rev-vdW-DF2 predicts that the reaction RhCl(PF3)2* + Si* → Rh(PF3)2* + SiCl* on Si-terminated MnP-type RhSi(011) (axes b < a < c) (remark: this method puts whole depositions too far uphill) has a reaction energy for separately adsorbed reactants and products of -0.24 eV.
PBEsol on HSE06 geometries gives P on the O site in β-Ga2O3 (charge 0, spin 1/2, on the O site with 3 Ga at a mean 1.91 Å, about Cs symmetry, nucleus: Ga with 6 O at 1.94 to 2.08 Å, 4.51 Å from the atom with the most spin, mean of 2 alike) (remark: this charge is never the stable one) a ⁶⁹Ga quadrupole coupling constant of 10.9 MHz and a site spin magnetisation (Voronoi-cell integration) of 0.004 electrons.
binary-encounter-Bethe (BEB) theory on Hartree-Fock orbitals with an ωB97M-V threshold predicts that gaseous IrCl2(OH) (name: dichloro(hydroxo)iridium) (remark: not checked against measurements; Hartree-Fock's electronic state may differ from DFT's; a ground state's spin is unsure) has a maximum total electron ionization cross section σ_max of 12.7 Å² and an electron energy at the ionization cross section maximum of 78 eV.
HISS gives H interstitial in an amorphous In-Zn mixed oxide (In:Zn = 2:1 by moles of metal) (remark: a learned potential made the glass; leaves out levels buried in the valence band; some of its traps are shallow in r2SCAN, and may ionise in a larger cell) a standard deviation over sites of the occupied Kohn-Sham level of H, charge -1 of 0.28 eV.
PBEsol (partly with r2SCAN force constants) + T-matrix and Boltzmann transport gives Ti on Zn's site in wurtzite ZnO (P63mc) (charge +2, no free-carrier scattering, 1e20 defects/cm³, averaged over directions) (remark: the same calculation in r2SCAN missed its lab check on dopants that give free carriers; the defect's scattering is probably a little low) a reduction in lattice thermal conductivity at 300 K of 23 % and an excess thermal resistivity at 300 K of 6.3 m K/kW.
DFT-PBEsol gives zinc blende Al0.75Sc0.25N with Mg on 6.25% of the cation sites and compensating vacancies on 2.08% of the N sites (stress-free, one quasi-random Al33Sc12Mg3N47 cell) (remark: not checked against measurements) an energy relative to the wurtzite-type (B4) structure of 113.3 meV per formula unit.
PBE0-D3(BJ)//ωB97X-D3(BJ) predicts that the gas-phase dissociation ZrCpMe3 → ZrMe3 + Cp (remark: not checked against measurements) has a 0 K bond dissociation energy of 4.33 eV.
r2SCAN+rVV10 predicts that a short-circuited NbN(111)/ZnO(0001)/NbN(111) capacitor with a wurtzite film and Nb-terminated electrodes (8 cation planes thick, rock-salt NbN strained to fit the film, single domain, planes counted from the interface that the polarization points away from) (remark: not checked against measurements; an interface reacted) has an electronic density of states D(EF) in cation layer 1 of 0.019 per eV per cation, an electronic density of states D(EF) in cation layer 2 of 0.0062 per eV per cation, an electronic density of states D(EF) in cation layer 3 of 0.0036 per eV per cation, an electronic density of states D(EF) in cation layer 4 of 0.0019 per eV per cation, an electronic density of states D(EF) in cation layer 5 of 0.0013 per eV per cation and an electronic density of states D(EF) in cation layer 6 of 0.0079 per eV per cation.
ωB97M-V//ωB97X-D3(BJ) gives the gas-phase ion-pair formation e⁻ + GaCl3(SMe2) → GaCl2(SMe2)⁺ + Cl⁻ + e⁻ (remark: not checked against measurements) a thermochemical threshold Eth(0 K) of 7.28 eV.
DFT (r2SCAN) predicts that an O atom (bonded to 2 In and 2 Zn; 2.76 Å from the defect) at an O vacancy holding one H (charge +1; as H on metal; the missing O was bonded to 1 In and 3 Zn; nearest metals Zn at 1.9 Å, In at 1.9 Å, Zn at 2.1 Å, Zn at 2.6 Å and Zn at 3.3 Å) in non-crystalline In-Zn oxide of metal composition In:Zn = 1:1 (remark: not checked against measurements; a learned potential made the glass; without the cell's charged background, about 0.2 eV higher per unit of positive charge; with the core hole its sign may differ) has an initial-state ΔBE(O 1s) vs. the O mean in the defect-free film of 0.59 eV and an initial-state ΔBE(O 1s) vs. the same atom without the defect of 0.35 eV.
r2SCAN+rVV10 predicts that Ti-doped tetragonal HfO2 (P42/nmc) with 6.25% of the cation sites substituted (epitaxial constraint: polar phase (111), biaxial strain -3%, orientation of lowest energy for this phase, 1 SQS, Hf30Ti2O64) (remark: this method missed its lab check; the tetragonal cell is distorted, and is tetragonal only on average) has an energy above the polar Pca2_1 film of -15.8 meV per formula unit.
rev-vdW-DF2 predicts that the decomposition step of surface-bound cyclic CCHCH(O)CHCH to cyclic CCCH(O)CHCH plus adsorbed H on Ir(211) (remark: not checked against measurements) has a reaction energy for separately adsorbed reactants and products of -0.28 eV.
a collision-limit estimate on CCSD(T)//PBE0-D3(BJ) gives the gas-phase reaction ZnEt2(NHMe2) → ZnEt2 + HNMe2 (remark: not checked against measurements) a log10 k∞ (s⁻¹), upper bound, 200 °C of 13.0.
r2SCAN+rVV10 gives AlN (wurtzite), Mg content 8.33% and Zr content 8.33% of cation sites (fully relaxed, single Al40Mg4Zr4N48 SQS) a static dielectric tensor component ε11 = ε22 at constant strain (3 ∥ c) of 8.60 and a static k value along c at fixed strain of 11.14.
PBE0-D3(BJ) on r2SCAN+rVV10 geometries gives the reaction Si-N + H2O → Si-OH + H-N of one molecule with one Si-N bond in amorphous SiBCN containing 8 atomic percent hydrogen (modeled as Si28B24N54C8H10) (for a single Si–N bond of 1.71 Å chosen as representative, the attacked Si having 3 N and 1 C nearest neighbours and the leaving N having 1 H and 2 Si, at 114° and 128° to the bond) (remark: the glass is a bond-switching model; this glass's gap and easiest reactions may be those of defects; the attacked bond doesn't fully break) a computed Eg (Γ point, TS) of 3.85 eV and a computed Eg(Γ) of the product cell of 3.80 eV.
scalar-relativistic r2SCAN predicts that an isolated pair of neutral Mn and W atoms (lowest electronic state found, the interaction energy over the bare nuclei's repulsion) (remark: not checked against measurements) has a φ(r = 0.7 Å) of 0.0177, a φ(r = 0.8 Å) of 0.0112 and a φ(r = 0.9 Å) of 0.00714.